DFT results

We ran GGA-PBEsol on a (110) slab of nickel monosilicide in Pmmn, no. 59 (11.0 Å film) and found that its density of states within about 0.2 eV of the Fermi level is 0.227 states/eV per atom.